First-principles data

Q: What does r2SCAN+rVV10 give for the reaction Al* + 3 F* + 2 Htfac(g) → Al vacancy + AlF(tfac)2(g) + 2 HF(g) (tfac = trifluoroacetylacetonate) at a top Al atom (originally bonded to 5 F) on α-AlF3(01-12) (CN = 5 site) (1.92 nm² surface cell) (remark: this method missed its lab check on which materials etch)?
A: The overall ΔE per removed atom is 4.63 eV.